Calculated properties

crystal; space group; system; method; work function [eV]
Ca6Ag16N(211) surface; Im-3m; Ag-terminated, with 2 Ca beneath; r2SCAN; 3.22